First-principles data

When ThOs2P2 [Pnma] is calculated with r2SCAN, Reuss's bound at 300 K, the r2SCAN-calculated K_Reuss at room temperature is 214.1 GPa.
We ran r2SCAN, Reuss's bound at 300 K on BeMgO2 [I-42d] and found that its r2SCAN-calculated K_Reuss at room temperature is 155.1 GPa.